Calculated properties

Crystal & Symmetry & Method & Remark & Dissociation barrier of adsorbed N₂ (RPBE) [eV] & N₂ dissociation TS energy (RPBE) [eV] & E_ads(dissociated N₂, adjacent fragments, RPBE) [eV] \\
\hline
CoNiSc(101) & Imma & RPBE & on (101), nearest to Co & 1.06 & 0.17 & -1.23 \\